Simulation summary

Calculations on Ba2ZrTiO6 in P4/mmm with optB88-vdW (remark: doubtful) yield a hole mass (harmonic mean over directions) of 1.285 m_e. Calculations on monoclinic Cs3Bi7Se12 in #8 with PBE yield a hole mass (harmonic mean over directions) of 0.302 m_e. Calculations on cubic SrYZnTaO6 in #216 with r2SCAN (remark: doubtful) yield a hole mass (harmonic mean over directions) of 0.707 m_e. With LDA, we obtain for orthorhombic RbYCdN2 in #46 (remark: doubtful: the gap is so narrow that the bands may be inverted) a hole mass (harmonic mean over directions) of 1.593 m_e. With r2SCAN+rVV10, we obtain for hexagonal PbZnS2 in #186 (constrained to the PbZnSe2 lattice) a hole mass (harmonic mean over directions) of 0.818 m_e. Calculations on trigonal SnGe2SiO8 in #156 with AM05 yield a hole mass (harmonic mean over directions) of 2.400 m_e. With vdW-DF-C09, we obtain for monoclinic AlGaHfMoO8 in #8 (+2.4% biaxial strain parallel to (010)) (remark: doubtful) a hole mass (harmonic mean over directions) of 5.150 m_e. With PBE, we obtain for monoclinic ordered In0.5Ga1.5O3 in #8 (remark: doubtful) a hole mass (harmonic mean over directions) of 0.657 m_e. Calculations on monoclinic Zn3In2Si3N8 in #6 (-1.5% uniaxial strain parallel to [100]) with PBEsol yield a hole mass (harmonic mean over directions) of 0.768 m_e, an energy relative to the unstrained cell of 1.749 meV/atom and a uniaxial stress, positive in tension of -3.130 GPa. Calculations on tetragonal KYTi2O6 in #123 with r2SCAN yield a hole mass (harmonic mean over directions) of 1.389 m_e. With WC, we obtain for trigonal Sr3Hf2SnO9 in #164 (-0.8% biaxial strain parallel to (0001)) a hole mass (harmonic mean over directions) of 1.171 m_e. With PBE+D3(BJ), we obtain for rock salt sodium hydride a hole mass (harmonic mean over directions) of 1.477 m_e. Calculations on tetragonal Ba3HfSn2O9 in #123 (+1% uniaxial strain parallel to [110]) with rSCAN yield a hole mass (harmonic mean over directions) of 1.830 m_e. With SCAN, we obtain for cubic CdSc2O4 in #227 (remark: doubtful) a hole mass (harmonic mean over directions) of 0.937 m_e. Calculations on LuNbO4 in P-4m2 with r2SCAN yield a hole mass (harmonic mean over directions) of 1.486 m_e. With PBE, we obtain for rhombohedral InAlMgO4 in #160 ([11-20], [0001] shear strain component = +1.5%) (remark: doubtful) a hole mass (harmonic mean over directions) of 2.466 m_e. Calculations on trigonal AlB2N2P in #156 with r2SCAN (remark: doubtful) yield a hole mass (harmonic mean over directions) of 0.364 m_e. With r2SCAN+rVV10, we obtain for monoclinic ordered Mg0.5Zn0.5O in #8 (remark: doubtful) a hole mass (harmonic mean over directions) of 1.058 m_e. Calculations on a 2D slab of InGaSSe (uniaxial strain εxx = +1%, x ∥ shortest lattice vector) with PBEsol+D3(BJ) yield a hole mass (harmonic mean over directions) of 0.274 m_e, an energy relative to the unstrained cell of 0.574 meV/atom and a uniaxial stress, positive in tension of 0.590 N/m. Calculations on monoclinic Al3P2As in #9 with r2SCAN yield a hole mass (harmonic mean over directions) of 0.338 m_e. With r2SCAN, we obtain for trigonal MgCdZnO3 in #156 a hole mass (harmonic mean over directions) of 0.770 m_e. Calculations on orthorhombic CuTaS3 in #62 (+2.4% biaxial strain parallel to (001)) with PBEsol yield a hole mass (harmonic mean over directions) of 1.064 m_e, an energy relative to the unstrained cell of 7.612 meV/atom and a mean in-plane stress, positive in tension of 2.691 GPa. With PBEsol, we obtain for tetragonal HfZrSn2O8 in #115 (remark: doubtful) a hole mass (harmonic mean over directions) of 2.040 m_e. Calculations on rhombohedral MgZnSiGeO6 in #146 (+3% biaxial strain parallel to (0001)) with r2SCAN (remark: doubtful) yield a hole mass (harmonic mean over directions) of 3.139 m_e. With LDA, we obtain for orthorhombic BaCaHf2O6 in #38 (remark: doubtful) a hole mass (harmonic mean over directions) of 1.745 m_e. Calculations on a sheet of BaBi2Te4 with r2SCAN yield a hole mass (harmonic mean over directions) of 0.592 m_e. With r2SCAN, we obtain for HfZr3O8 in P-4m2 (+2.4% uniaxial strain along [110]) (remark: doubtful) a hole mass (harmonic mean over directions) of 1.434 m_e. With GLLB-SC, we obtain for orthorhombic Ge2NF in #39 (remark: doubtful) a hole mass (harmonic mean over directions) of 0.799 m_e. Calculations on SnWO5 in Pmn21 with r2SCAN yield a hole mass (harmonic mean over directions) of 2.400 m_e. With revTPSS, we obtain for a 2D slab of ordered GeS0.5Se0.5 (under an in-plane biaxial strain of +2.4%) a hole mass (harmonic mean over directions) of 0.492 m_e. With PBE, we obtain for rhombohedral Y2ScInN4 in #160 (-3% biaxial strain parallel to (0001)) a hole mass (harmonic mean over directions) of 0.433 m_e, an energy relative to the unstrained cell of 30.84 meV/atom and a mean in-plane stress, positive in tension of -12.66 GPa. Calculations on monoclinic SnSSe in #9 (+0.8% uniaxial strain parallel to [010]) with r2SCAN (remark: doubtful) yield a hole mass (harmonic mean over directions) of 0.625 m_e.